Within r²SCAN, CaAl2O4 (space group Fd-3m, #227) is found to have a G of 51 GPa and a Young modulus of 139 GPa. SnGeO3 (space group R-3c, #167) was studied in r²SCAN, where its mass density equals 5.16 g/cm³ and its E_coh equals 4.80 eV/atom. Within r2SCAN+rVV10, HfOSe (space group P213, #198) is found to have a calculated direct band gap of 3.48 eV. LiSrSb (space group Pnma, #62) (elements: metals) was studied in r²SCAN (remark: another defect is cheaper), where its formation energy of the most stable exchange antisite pair equals 1.56 eV. Pb17BiTi6O36 (space group Pm, #6) was studied in TASK, where its calculated bandgap equals 1.04 eV. Within HSE06, SrLaPrCo2ThO8 (space group P4bm, #100) is found to have an atomic volume of 14.2 A^3/atom. PbZnO2 (space group P3121) was studied in r²SCAN, where its G equals 27 GPa and its Young modulus equals 71 GPa. Within r2SCAN+rVV10, Ca3Mg2Te5 (21-30) (space group P63/mmc, #194) is found to have a surface energy σ of 0.67 J/m^2.